Calculated properties

crystal; space group; system; functional; remark; energy of formation [eV]
MnFe2PtNi2; No. 99; neutral point defect V_Fe (next to 4 Fe, 4 Ni and 4 Pt), supercell size: 54 atoms, reference: pure elements; r2SCAN meta-GGA; not the ground state; 1.54
LaIr2Al3; Cmcm; neutral Al-on-La antisite, 24-atom cell, from the pure elements; PET-OMat-S (machine-learned potential); -; 2.14
La3In4Ge; No. 140; neutral point defect V_Ge, supercell size: 32 atoms, reference: pure elements; r2SCAN meta-GGA; -; 0.96
Y2Ni2Te; No. 187; neutral point defect V_Ni (site 1 of 2), supercell size: 35 atoms, reference: pure elements; r2SCAN meta-GGA; -; 1.07
CdZn2Se3; -; neutral point defect V_Cd in a sheet, supercell size: 36 atoms, reference: pure elements; DFT-LDA; doubtful: it includes the strain energy of another functional's geometry; 2.30
Hf4SeS; No. 187; neutral point defect O_i, supercell size: 24 atoms, reference: pure elements; SevenNet-l3i5 (machine-learned potential); -; -4.37
MgRh3B; No. 38; neutral point defect V_Mg, supercell size: 30 atoms, reference: pure elements; HSE06 hybrid DFT; doubtful: it includes the strain energy of another functional's geometry; 2.67
HfPd14Al; No. 123; neutral point defect C_i, supercell size: 32 atoms, reference: pure elements; MS-B86bl; doubtful: it includes the strain energy of another functional's geometry; 0.69